* LaAuSn [P63/mmc]: DFT (LDA) energy of formation -0.88 eV per atom